Calculated properties

W5TaTi2 (#12)
functional: DFT-r2SCAN
bulk modulus B: 241 GPa

CaNiAg4 (P-6m2)
functional: SevenNet-0 (machine-learned potential)
bulk modulus B: 77 GPa

AuMo2C (#160)
functional: DFT-PBEsol
bulk modulus B: 232 GPa

TiW2Ta2 (#107)
functional: MACE-MPA-0 (machine-learned potential)
bulk modulus B: 196 GPa